Calculated properties

PBEsol on HSE06 geometries run on beta-trisilicon tetranitride, Os_Si, charge +1, spin 1/2, about Cs symmetry, nucleus: Si with 4 N at 1.73 to 1.75 Å, 3.26 Å from the atom with the most spin, mean of 2 alike (remark: the isotropic part lacks core polarization) finished: ²⁹Si isotropic hf coupling (Axx + Ayy + Azz)/3 = -26.5 MHz, silicon-29 dipolar hyperfine coupling constant (A∥ − A_iso)/2 = -2.14 MHz
HSE06 on r²SCAN geometries run on a-InGaZnO (In:Ga:Zn = 2:1:3), In atom (neighbours O at 2.11, 2.14, 2.18, 2.18, 2.43 and 2.58 Å; nearest metal Zn at 3.20 Å; 2.19 Å from the defect) at an O vacancy (charge +2; the missing O was bonded to 3 In and 1 Zn; nearest metals In at 2.2 Å, Zn at 2.4 Å, In at 2.4 Å, In at 2.5 Å and Zn at 2.8 Å) (remark: such values missed their lab check, which had only other elements; a learned potential made the glass) finished: ¹¹⁵In quadrupolar coupling constant C_Q = 126 MHz, asymmetry parameter η of the electric field gradient tensor = 0.53
DFT-r2SCAN run on GaN (P63mc) with Y on 6.25% of the Ga sites (2.7×10²¹ cm⁻³), periodic array of neutral dopants, at the undoped r2SCAN lattice, no spin-orbit coupling (remark: not checked against measurements) finished: free carriers per dopant in the host bands = 0.00
rev-vdW-DF2 run on Ni(CH2CHCH2)Cp adsorbed on Ni-terminated δ-Ni2Si(100) (axes b < a < c) precovered with 1.9 CH2CHCH2 per nm², 1.05 nm² cell finished: net atoms-in-molecules (AIM) charge of the adsorbate = -0.50 e, work function shift upon adsorption = -0.48 eV, highest harmonic vibrational frequency of the adsorbate = 3144 cm^-1
transition-state theory on r²SCAN+rVV10 run on single W adatom on the Mo(110) surface whose outermost layer is one-quarter Mg (remark: not checked against measurements; the added element's arrangement is assumed) finished: Γ_hop per path in the easiest direction at 25 °C = 2.1e-27 s⁻¹, Γ_hop per path in the easiest direction at 100 °C = 1.8e-19 s⁻¹, Γ_hop per path in the easiest direction at 250 °C = 2e-10 s⁻¹, Γ_hop per path in the easiest direction at 400 °C = 2e-05 s⁻¹
LAK on r²SCAN geometries run on a-InGaZnO (In:Ga:Zn = 3:2:1), O atom (bonded to 1 In and 2 Ga; 3.25 Å from the defect) at an O vacancy (charge 0; the missing O was bonded to 3 In; nearest metals In at 1.7 Å, In at 2.0 Å, In at 2.3 Å, Ga at 3.0 Å and Ga at 3.5 Å) (remark: such values missed their lab check; a learned potential made the glass) finished: C_Q(¹⁷O) = 4.27 MHz
DFT-r2SCAN run on a-InGaZnO (In:Ga:Zn = 3:1:2), Ga atom (bonded to 4 O; 3.94 Å from the defect) at an O vacancy holding one H (charge -1; as H on metal; the missing O was bonded to 3 In; nearest metals In at 1.9 Å, In at 2.2 Å, In at 2.2 Å, Zn at 3.5 Å and Zn at 3.5 Å) (remark: such values missed their lab check; a learned potential made the glass; it may ionize in a larger cell; metals trap two of the electrons, and in HSE06 such forms are almost never as stable as charge +1; includes a lasting rearrangement of the glass) finished: quadrupole interaction constant C_Q of the ⁷¹Ga nucleus = 8.5 MHz, asymmetry parameter η of the electric field gradient tensor = 0.63
DFT-r2SCAN run on wurtzite zinc monoxide, Sb_Zn, charge +2, 1 unpaired electron finished: Sb displacement from the ideal lattice site = 0.03 Å
r²SCAN-D4//ωB97X-D3(BJ) run on gaseous BH(tBu)2, name: bis(tert-butyl)borane (remark: not checked against measurements; more diffuse functions might bind the anion more; the ion is at best metastable) finished: adiabatic electron affinity EA_ad = -0.04 eV, negative-ion vertical detachment energy = 0.33 eV
HSE06 (partly with r²SCAN force constants) + T-matrix run on zinc-blende GeSi, P_i, ordered model, charge +1 (remark: not checked against measurements; from a small supercell, whose images affect the defect strongly; the real, disordered material conducts heat much less well; rough, as an atom is too loosely held to be harmonic) finished: frequency of the lowest phonon-scattering resonance, sharp or broad, determined from scattering phase shifts = 0.67 THz
DD-r²SCAN run on baddeleyite-type hafnium(IV) oxide, Y_Hf-F_O associate, in its lowest form at each charge (remark: not checked against measurements) finished: trap level Et − Ev (+/0) = 0.71 eV, pressure dependence of the (+1/0) level above EV, d(ET − EV)/dP = 4 meV/GPa, pressure coefficient of the (+1/0) transition level relative to the conduction band, as depth below the CBM = 4 meV/GPa
rev-vdW-DF2 run on CpRu(CO)2Et* → CpRu(CO)2(CHCH3)* + H* on Ru(10-15) with 4.1 C2H5 per nm² preadsorbed, 1.69 nm² cell (remark: this method missed its lab check on clean surfaces' barriers) finished: activation energy (Ea) relative to the adsorbed reactant state = 0.05 eV